formula, space group, theory, result
GaLaSe₂, C2, r2SCAN+rVV10, electron mass (at 3° from the normal to the ab plane) 0.39 m_e; electron mass (across that direction) 0.33 m_e
Li2CaOsO6, P21/c, r2SCAN meta-GGA, electron mass (at 12° from a) 0.60 m_e; electron mass (along b) 0.76 m_e; electron mass (at 12° from the normal to the ab plane) 0.99 m_e
IrFeCl₆, P3̄1c, r2SCAN+U+rVV10, electron mass (in the ab plane) 30 m_e
LiAgPd2F8, Cmmm, r2SCAN meta-GGA, electron mass (along a) 0.96 m_e; electron mass (along b) 3.5 m_e; electron mass (along c) 4.5 m_e
Li2FeSiO4, Pnma, r2SCAN+U, electron mass (along c) 0.60 m_e; electron mass (along a) 0.61 m_e; electron mass (along b) 0.85 m_e
AgBiOS, Pcca, r2SCAN meta-GGA, electron mass (along a) 0.24 m_e; electron mass (along c) 0.25 m_e; electron mass (along b) 0.89 m_e
CrK₂Cl₃F, Immm, r2SCAN+U, electron mass (along b) 1.6 m_e; electron mass (along a) 2.8 m_e; electron mass (along c) 12 m_e
TaInZn₂N₄, Pmn2₁, r2SCAN meta-GGA, electron mass (along a) 0.48 m_e; electron mass (along c) 0.59 m_e; electron mass (along b) 0.61 m_e
Sr₄Sb₂O, P2₁/m, r2SCAN+rVV10, electron mass (at 4° from the normal to the bc plane) 0.18 m_e; electron mass (along b) 0.22 m_e; electron mass (at 4° from c) 0.68 m_e
C₁₂H₁₆CuN₂O₈, P1̄, r2SCAN+rVV10, electron mass (at 2° from a) 7.1 m_e
YPmRb₂Se₄, P2/m, r2SCAN+rVV10, electron mass (along b) 0.47 m_e; electron mass (along a) 0.52 m_e; electron mass (normal to the ab plane) 0.73 m_e
PuRb₂Br₆, P4/mnc, r2SCAN+rVV10, electron mass (in the ab plane) 21 m_e; electron mass (along c) 12 m_e
RhCa₃O₆, R3̄, r2SCAN meta-GGA, electron mass (in the ab plane) 5.7 m_e; electron mass (along c) 6.9 m_e
TiSrH₅, Pnma, r2SCAN meta-GGA, electron mass (along a) 2.9 m_e; electron mass (along b) 17 m_e; electron mass (along c) 20 m_e
ZnC8O4F4·4H2O, P-1, r2SCAN+rVV10, electron mass (at 11° from [10−1]) 3.0 m_e; electron mass (at 31° from the normal to the bc plane) 11 m_e; electron mass (at 12° from b) 22 m_e
ZnSb₄N₆H₁₈S₇, P1̄, r2SCAN+rVV10, electron mass (at 6° from [110]) 0.33 m_e; electron mass (at 22° from [1−10]) 1.9 m_e; electron mass (normal to the ab plane) 9.8 m_e
SnCs₂IBr₃, I4mm, r2SCAN+rVV10, electron mass (in the ab plane) 0.18 m_e; electron mass (along c) 5.0 m_e
ZnAgBr₃, C2/m, r2SCAN+rVV10, electron mass (along b) 0.26 m_e; electron mass (at 3° from the normal to the ab plane) 0.28 m_e; electron mass (at 3° from a) 0.37 m_e
SrCs₂H₂Cl₂, I4/mmm, r2SCAN+rVV10, electron mass (in the ab plane) 0.92 m_e; electron mass (along c) 23 m_e
In₃MnRb₃Br₈, R3̄m, r2SCAN+U+rVV10, electron mass (in the ab plane) 0.49 m_e; electron mass (along c) 1.7 m_e
ordered K₁.₅Li₀.₅MoO₄, P3̄m1, r2SCAN meta-GGA, electron mass (in the ab plane) 6.0 m_e; electron mass (along c) 14 m_e
ordered GaAl₂O₅, Pnnm, r2SCAN meta-GGA, electron mass (along b) 1.1 m_e; electron mass (along c) 1.5 m_e; electron mass (along a) 2.1 m_e
UCuKS₄, P1̄, r2SCAN meta-GGA, electron mass (at 13° from the normal to the ab plane) 4.7 m_e; electron mass (at 12° from a) 7.6 m_e
V₆Mg₂Cu₈BaO₂₆, Pm, r2SCAN meta-GGA, electron mass (along a) 11 m_e; electron mass (along b) 24 m_e
ZnMg₂N₂, I4/mmm, r2SCAN meta-GGA, electron mass (in the ab plane) 0.46 m_e; electron mass (along c) 0.41 m_e
SrMo₂O₁₂P₂, P2₁/c, r2SCAN meta-GGA, electron mass (at 13° from a) 8.4 m_e; electron mass (at 13° from the normal to the ab plane) 12 m_e; electron mass (along b) 22 m_e
C₁₂H₁₇N₃O₃, P1̄, r2SCAN+rVV10, electron mass (at 10° from a) 2.4 m_e; electron mass (at 8° from b) 6.8 m_e
Al₂BaAs₂, P2₁/c, r2SCAN+rVV10, electron mass (at 3° from c) 0.34 m_e; electron mass (along b) 0.64 m_e; electron mass (at 3° from the normal to the bc plane) 0.97 m_e
Lu2PoS2, Immm, r2SCAN+rVV10, electron mass (along c) 0.39 m_e; electron mass (along a) 0.76 m_e; electron mass (along b) 0.77 m_e
Rb2SrSn2S4, C2/m, r2SCAN+rVV10, electron mass (along b) 0.19 m_e; electron mass (at 2° from the normal to the ab plane) 0.69 m_e; electron mass (at 2° from a) 3.0 m_e
C₁₈H₁₅FN₂O₂, P1̄, r2SCAN+rVV10, electron mass (at 18° from [1−1−1]) 5.2 m_e; electron mass (at 21° from [101]) 9.3 m_e; electron mass (at 17° from b) 21 m_e
VHfO₄, I4₁md, r2SCAN+U, electron mass (in the ab plane) 2.8 m_e; electron mass (along c) 7.6 m_e